DFT results

monoclinic AlGaPSb (P2/m), neutral Ga-on-P antisite defect (GaP), 32-site supercell / DFT-HSE06 / calculated E_gap (HOMO-LUMO): 0.000 eV
trigonal ordered Sn0.125Ge0.75Si0.125 (P3m1), As substitutional on Ge (AsGe) (site 8 of 12), 1 out of 36 / GFN1-xTB (tight binding) / calculated E_gap (HOMO-LUMO): 0.000 eV
monoclinic barium vanadium oxide BaV3O8 (P21/m), Cl substitutional on O (Cl_O) (site 6 of 6), x_Cl = 6.25% / DFT-r2SCAN / calculated E_gap (HOMO-LUMO): 0.630 eV
wolframite-type InVO4 (P2/c), P substituting for O (2-fold site), 6.25% P / DFT-HSE06 / calculated E_gap (HOMO-LUMO): 1.809 eV / total magnetic moment per cell: 1 μ_B / maximum spin magnetic moment on a single atom: 0.981 μ_B
KB3H8 (P21/m), C substituting for B (4-fold site), 1 in 12 / DFT-PBEsol / calculated E_gap (HOMO-LUMO): 1.185 eV
rhombohedral Ga2In2S3Se3 (R3), neutral S-on-Se antisite defect (SSe), 40-site supercell / DFT-r2SCAN / calculated E_gap (HOMO-LUMO): 0.028 eV
orthorhombic indium gallium aluminum nitride InGa3AlN5 (Imm2), neutral Al-site vacancy (VAl), 50-site supercell / HISS / calculated E_gap (HOMO-LUMO): 0.813 eV / total magnetic moment per cell: 3 μ_B / maximum spin magnetic moment on a single atom: 0.659 μ_B
triclinic AlIn5P4Sb2 (P1) / DFT-PBEsol / calculated E_gap (HOMO-LUMO): 0.000 eV
AtCaF, Sb substitutional on Ca (SbCa) in a sheet, 1 out of 8 / DFT-PBEsol / calculated E_gap (HOMO-LUMO): 0.193 eV / calculated largest E_g near the Fermi energy: 0.390 eV
monoclinic Ag2GeSeTe2 (Cm), Sb substitutional on Te (SbTe), 1 out of 12 / r2SCAN+D3(BJ) / calculated E_gap (HOMO-LUMO): 0.000 eV
triclinic indium gallium antimonide InGa6Sb7 (P1), neutral In-on-Sb antisite defect (InSb) (site 7 of 7), 28-site supercell / DFT-HSE06 / calculated E_gap (HOMO-LUMO): 0.000 eV
In4P2AsSb (P3m1), Ga substituting for In (next to 3 P and 1 Sb), 1 in 16 / DFT (LDA) / calculated E_gap (HOMO-LUMO): 0.000 eV
cubic Sc-Rh-Zn compound ScRhZn4 (F-43m), Nb substitutional on Sc (NbSc), 1 out of 4 / r2SCAN+D3(BJ)-ATM / calculated E_gap (HOMO-LUMO): 0.000 eV
cubic aluminum vanadate (F-43m), P substitutional on O (P_O), 1 out of 16 / DFT-HSE06 / calculated E_gap (HOMO-LUMO): 2.325 eV / total magnetic moment per cell: 1 μ_B / maximum spin magnetic moment on a single atom: 0.472 μ_B
trigonal SSb (P-3m1), neutral S-on-Sb antisite defect (SSb) (site 3 of 3), 36-site supercell / rev-vdW-DF2 / calculated E_gap (HOMO-LUMO): 0.000 eV
hexagonal yttrium fluoroselenide (P-6m2), As substitutional on Se (AsSe), x_As = 5.56% / vdW-DF-cx / calculated E_gap (HOMO-LUMO): 0.000 eV
cristobalite-like germanium diselenide (I-42d), Re substitutional on Ge (ReGe), 1 out of 10 / DFT-HSE06 / calculated E_gap (HOMO-LUMO): 1.214 eV / total magnetic moment per cell: 1 μ_B / maximum spin magnetic moment on a single atom: 0.672 μ_B
SrY2O4 (I41/amd), Na substituting for Sr, 1 in 4 / DD-r2SCANH / calculated E_gap (HOMO-LUMO): 0.000 eV / total magnetic moment per cell: 1 μ_B / maximum spin magnetic moment on a single atom: 0.119 μ_B
trigonal potassium lithium rhodium fluoride KLiRhF6 (P312) / DFT-HSE06 / calculated E_gap (HOMO-LUMO): 2.268 eV / maximum spin magnetic moment on a single atom: 0.802 μ_B
orthorhombic magnesium orthosilicate (Cmc21), Sb substitutional on Si (SbSi), 1 out of 6 / DD-RSH-CAM / calculated E_gap (HOMO-LUMO): 3.222 eV / total magnetic moment per cell: 1 μ_B / maximum spin magnetic moment on a single atom: 0.331 μ_B
monoclinic tin silicide SnSi6 (C2/m), neutral H at an interstitial site (H_i), 42-site supercell / r2SCAN+SOC / calculated E_gap (HOMO-LUMO): 0.000 eV
thortveitite-type In2Ge2O7 (C2/m), Cd substituting for Ge, 1 in 6 / DFT (LDA) / calculated E_gap (HOMO-LUMO): 0.279 eV
hexagonal ordered GaTe0.5Se0.5 (P-6m2), neutral Se-site vacancy (VSe), 32-site supercell / DFT (LDA) (remark: doubtful: the cell, or its vacuum, may be too small for this result) / calculated E_gap (HOMO-LUMO): 0.091 eV
In8PAs7 (Amm2) / DFT-r2SCAN / calculated E_gap (HOMO-LUMO): 0.189 eV
RuAl2 (I4/mmm), Sb substituting for Ru, 1 in 9 / DFT-HSE06 (remark: doubtful: the moment doesn't fit the electron count, so bands are partly filled on this k-mesh) / calculated E_gap (HOMO-LUMO): 0.000 eV / total magnetic moment per cell: 2.5 μ_B / maximum spin magnetic moment on a single atom: 0.510 μ_B
Ca2Pb (Pnma), neutral Cu interstitial, 24-atom cell / DFT-HSE06 / calculated E_gap (HOMO-LUMO): 0.000 eV
orthorhombic As3Ga5In3P5 (Pmm2), neutral P-site vacancy (VP) (site 1 of 5), 32-site supercell / DFT (LDA) / calculated E_gap (HOMO-LUMO): 0.000 eV
tetragonal Ru-Al compound RuAl3 (P42/mnm) / MS2 / calculated E_gap (HOMO-LUMO): 0.151 eV
monoclinic barium vanadium oxide Ba2V3O9 (P21), Cl substitutional on O (Cl_O) (site 9 of 9), 1 out of 18 / LC-ωPBE / calculated E_gap (HOMO-LUMO): 8.157 eV / total magnetic moment per cell: 3 μ_B / maximum spin magnetic moment on a single atom: 1.589 μ_B
chalcopyrite ZnGeP2 (I-42d), Nb substituting for Ge, 1 in 8 / DFT-HSE06 / calculated E_gap (HOMO-LUMO): 0.871 eV / total magnetic moment per cell: 1 μ_B / maximum spin magnetic moment on a single atom: 0.605 μ_B
monoclinic Pb7Se5Te2 (C2/m), Ga substitutional on Pb (GaPb) (site 1 of 4), 1 out of 21 / DFT-PBEsol / calculated E_gap (HOMO-LUMO): 0.000 eV
hexagonal ordered GaSe0.25S0.75 (P-6m2), Pb substitutional on Ga (PbGa) (site 4 of 4), 1 out of 24 / DD-RSH-CAM / calculated E_gap (HOMO-LUMO): 0.978 eV / total magnetic moment per cell: 1 μ_B / maximum spin magnetic moment on a single atom: 0.152 μ_B